Simulation summary

Task: estimate the LAK result for Sc2Pd in Fd-3m (r2SCAN structure) (remark: it has a gap, or nearly one, in some functional, so may be no metal).
Answer: mean Fermi velocity v_F 1.33 ×10⁵ m/s

Task: estimate the r²SCAN result for Ca2SnGe2 in P4/mbm (r2SCAN structure).
Answer: mean Fermi velocity v_F 6.82 ×10⁵ m/s

Task: estimate the HSE result for silver subfluoride (Ag2F) (r2SCAN structure).
Answer: mean Fermi velocity v_F 12.7 ×10⁵ m/s

Q: What does r²SCAN give for SrPd2As2 in I4/mmm (r2SCAN structure)?
A: The mean Fermi velocity v_F is 7.06 ×10⁵ m/s.

Task: estimate the GGA-PBEsol result for VRh in P4/mmm (r2SCAN structure) (remark: the lattice has imaginary phonons at 295 K in one or more functionals).
Answer: mean Fermi velocity v_F 5.16 ×10⁵ m/s

Task: estimate the r2SCAN+SOC result for La7Ir3 in P63mc (r2SCAN structure).
Answer: mean Fermi velocity v_F 1.98 ×10⁵ m/s

Task: estimate the LAK result for LaMgRh in Pnma (r2SCAN structure, axes b < a < c).
Answer: mean Fermi velocity v_F 3.58 ×10⁵ m/s

Q: What does GGA-PBEsol give for Hf2CuSb3 in P-4m2 (r2SCAN structure)?
A: The mean Fermi velocity v_F is 5.25 ×10⁵ m/s.